Simulation summary

[optB88-vdW] Mo₅NbTi₂ [P4₂/mmc] (remark: doubtful: it includes the strain energy of another functional's geometry): relative energy vs. I4/mmm ordering = -1.096 meV atom⁻¹
[DFT (r2SCAN)] r-BN [R3m], at 3 GPa: CBM effective mass = 0.47 m_0
[vdW-DF-cx] Sn₈PdAgNi₄ [C2/m], -1% biaxial strain parallel to (001): near-Fermi-level density of states (DOS, window half-width ≈ 0.4 eV) = 0.364 states/eV per atom
[PET-MAD-S 1.6 (machine-learned potential)] In2AlGa5P6Sb2 [Pm]: E_f = -0.35 eV atom⁻¹